LaFe₂Si₂ in #139 | DFT-PBE | density: 6.246 g/cm³ | mean distance to the nearest neighbour: 2.466 Å | lattice constant a: 4.055 Å | lattice constant c: 9.920 Å | mean distance from the Fe site to its 4 nearest neighbours: 2.282 Å [experiment: a = 4.042, c = 10.14 Å (X-ray diffraction)]
Au₃PS₄ in #31 | DFT-PBEsol | density: 7.459 g/cm³ | mean distance to the nearest neighbour: 2.186 Å | lattice constant a: 7.402 Å | lattice constant b: 6.697 Å | lattice constant c: 6.738 Å | mean distance from the Au site to its 4 nearest neighbours: 2.625 Å
silicon carbide (SiC) in #6 | DFT-PBE | density: 3.146 g/cm³ | mean distance to the nearest neighbour: 1.750 Å | lattice constant a: 4.808 Å | lattice constant b: 2.690 Å | lattice constant c: 6.925 Å | β of the conventional cell: 109.0 ° [experiment: SiC (moissanite (hexagonal), P63mc): density 3.2 g/cm³]
Zr₁₀Al₃P₃ in #189 | DFT-PBE | density: 5.776 g/cm³ | mean distance to the nearest neighbour: 2.754 Å | lattice constant a: 8.037 Å | lattice constant c: 5.581 Å | mean distance from the P site to its 11 nearest neighbours: 2.943 Å